The reaction O-H* + SiHCl3 → O-SiHCl2* + HCl on non-crystalline SiO₂ with 4.1 surface OH groups per square nanometer (A = 1.45 nm², P = 10 Pa) was studied in transition-state theory on optB88-vdW//r²SCAN+rVV10 (remark: r2SCAN+rVV10 missed its lab check on sticking probabilities; one patch of a glass that a learned potential made; the adsorbed and transition states count from slightly different forms of the surface; the reference surface relaxed to a lower form; the slab has a lower form), where its Arrhenius activation energy of the reaction from the adsorbed state (250 °C) equals 0.85 eV and its log10 of the rate constant of the reaction from the adsorbed state in s⁻¹ (250 °C) equals 2.1.

The reaction Hf(NEtMe)4 → C12H31HfN4* + H* (by C-H scission; Hf(NEtMe)4 = tetrakis(ethylmethylamido)hafnium) at a full inhibitor layer of (dimethylamino)trimethylsilane (bound by SiMe3(NMe2) → SiC5H14N* + ½ H2; 1.9 per nm²) on clean Ru(0001) (A = 1.57 nm², P = 10 Pa) was studied in transition-state theory on r²SCAN+rVV10 (remark: not checked against measurements; an unconfirmed saddle; the inhibitors move aside, over an unknown barrier; with estimated vibrations), where its Arrhenius activation energy of the reaction from the adsorbed state (250 °C) equals 0.46 eV, its log10 of the prefactor of the reaction from the adsorbed state in s⁻¹ (250 °C) equals 9.7, its log10 of the rate constant of the reaction from the adsorbed state in s⁻¹ (250 °C) equals 5.3, its log10 of the reverse rate constant in s⁻¹ (250 °C) equals 5.0 and its log10 of the reaction probability per collision (250 °C) equals -9.4.

Within transition-state theory on rev-vdW-DF2//r²SCAN+rVV10, the reaction N-H* + HBpin → N-B(pin)* + H2 (HBpin = pinacolborane) on amorphous Si₃N₄ surface with 4.3 NH₂ nm⁻² and 4.3 NH nm⁻² (A = 1.16 nm², P = 10 Pa) (remark: this method missed its lab check on sticking probabilities; its edge-sharing tetrahedra may be unusually reactive; one patch of a glass that a learned potential made; the slab has a lower form) is found to have a Arrhenius activation energy of the reaction from the adsorbed state (250 °C) of 0.88 eV, a log10 of the rate constant of the reaction from the adsorbed state in s⁻¹ (250 °C) of 3.9, a log10 of the reverse rate constant in s⁻¹ (250 °C) of -3.4 and a log10 of the reaction probability per collision (250 °C) of -7.3.

The reaction [C6H5N]H* + SiH2(NEt2)2 → [C6H5N]SiH2(NEt2)* + HNEt2 (SiH2(NEt2)2 = bis(diethylamino)silane) at a full inhibitor layer of aniline (bound by aniline → C6H6N* + ½ H2; 2.6 per nm²) on bare Mo(110) (1.54 nm² cell, gas at 10 Pa) was studied in transition-state theory on r²SCAN+rVV10 (remark: not checked against measurements; an unconfirmed saddle; with estimated vibrations), where its Arrhenius activation energy of the reaction from the adsorbed state (250 °C) equals 1.66 eV, its log10 of the prefactor of the reaction from the adsorbed state in s⁻¹ (250 °C) equals 11.7, its log10 of the rate constant of the reaction from the adsorbed state in s⁻¹ (250 °C) equals -4.3, its log10 of the reverse rate constant in s⁻¹ (250 °C) equals 1.3 and its log10 of the reaction probability per collision (250 °C) equals -16.7.

Within transition-state theory on r²SCAN+rVV10, the reaction HfCp(NMe2)3 → C11H22HfN3* + H* (by C-H scission; HfCp(NMe2)3 = (cyclopentadienyl)tris(dimethylamido)hafnium) at a full inhibitor layer of benzotriazole (bound by benzotriazole → C6H5N3*; 2.0 per nm²), less one molecule per cell, on clean W(110) (A = 1.48 nm², P = 10 Pa) (remark: not checked against measurements; with estimated vibrations) is found to have a Arrhenius activation energy of the reaction from the adsorbed state (250 °C) of 1.12 eV, a log10 of the prefactor of the reaction from the adsorbed state in s⁻¹ (250 °C) of 13.1, a log10 of the rate constant of the reaction from the adsorbed state in s⁻¹ (250 °C) of 2.3, a log10 of the reverse rate constant in s⁻¹ (250 °C) of 0.9 and a log10 of the reaction probability per collision (250 °C) of 0.0.

The reaction [C5H7O2]* + Ru(tmm)(CO)3 → [C5H7O2]Ru(tmm)(CO)2* + CO (Ru(tmm)(CO)3 = tricarbonyl(trimethylenemethane)ruthenium) at a full inhibitor layer of acetylacetone (enol) (bound by Hacac → C5H7O2* + ½ H2; 3.4 per nm²), less one molecule per cell, on bare TiN(100) (1.78 nm² cell, gas at 10 Pa) was studied in transition-state theory on rev-vdW-DF2//r²SCAN+rVV10 (remark: not checked against measurements; a structure isn't fully relaxed; from a constrained structure, not a true saddle; its electronic state is in doubt; with estimated vibrations), where its Arrhenius activation energy of the reaction from the adsorbed state (250 °C) equals 2.59 eV and its log10 of the rate constant of the reaction from the adsorbed state in s⁻¹ (250 °C) equals -13.9.

Within transition-state theory on optB88-vdW//r²SCAN+rVV10, the reaction Ru(EtCp)2 → C14H17Ru* + H* (by C-H scission; Ru(EtCp)2 = bis(ethylcyclopentadienyl)ruthenium) at a full inhibitor layer of methanesulfonic acid (bound by MeSO3H → CH3SO3* + ½ H2; 5.4 per nm²), less one molecule per cell, on clean Cu(111) (A = 1.48 nm², P = 10 Pa) (remark: not checked against measurements; the inhibitors move aside, over an unknown barrier; the reference layer relaxed to a lower form; with estimated vibrations) is found to have a Arrhenius activation energy of the reaction from the adsorbed state (250 °C) of 1.72 eV, a log10 of the rate constant of the reaction from the adsorbed state in s⁻¹ (250 °C) of -2.7, a log10 of the reverse rate constant in s⁻¹ (250 °C) of 8.5 and a log10 of the reaction probability per collision (250 °C) of -12.3.

Within transition-state theory on rev-vdW-DF2//r²SCAN+rVV10, the reaction OH* + aniline → NHPh* + H2O on hydroxylated monoclinic HfO2(-111), with 2.3 terminal OH and 2.3 bridging OH per nm² (1.31 nm² cell, gas at 10 Pa) (remark: this method missed its lab check on sticking probabilities; a lower path may exist; an unconfirmed saddle; with estimated vibrations) is found to have a Arrhenius activation energy of the reaction from the adsorbed state (250 °C) of 1.16 eV, a log10 of the rate constant of the reaction from the adsorbed state in s⁻¹ (250 °C) of 2.6, a log10 of the reverse rate constant in s⁻¹ (250 °C) of 9.2 and a log10 of the reaction probability per collision (250 °C) of -3.9.

Within transition-state theory on rev-vdW-DF2//r²SCAN+rVV10, the reaction [C8H17S]* + MoO2Cl2 → Cl* + [C8H17S]MoO2Cl at a full inhibitor layer of 1-octanethiol (bound by OctSH + OH* → C8H17S* + H2O; 4.5 per nm²), less one molecule per cell, on non-crystalline Al₂O₃ with 7.2 surface OH groups per square nanometer (A = 1.11 nm², P = 10 Pa) (remark: not checked against measurements; from a constrained structure, not a true saddle; one patch of a glass that a learned potential made; the slab has a lower form; the true top may be higher; with estimated vibrations) is found to have a Arrhenius activation energy of the reaction from the adsorbed state (400 °C) of 0.49 eV, a log10 of the rate constant of the reaction from the adsorbed state in s⁻¹ (400 °C) of 9.5, a log10 of the reverse rate constant in s⁻¹ (400 °C) of 9.9 and a log10 of the reaction probability per collision (400 °C) of -3.5.